First-principles data

* the reaction 3 Mo(PF3)6(g) + SiCl4(g) + 2 H2(g) → Mo3Si(s) + 18 PF3(g) + 4 HCl(g): r2SCAN+rVV10//rev-vdW-DF2 (remark: this method missed its lab check, putting depositions too far uphill) ΔG_rxn (200 °C, each gas at 1 bar) 0.75 eV, ΔG_rxn (300 °C, each gas at 1 bar) -1.93 eV